DFT results

Formula	Space group	Functional	Density of states within about 0.2 eV of the Fermi level [states/eV per atom]	Mean Fermi velocity [10⁵ m/s]
CdY2Ag	P4/mmm	HSE06	0.601	5.093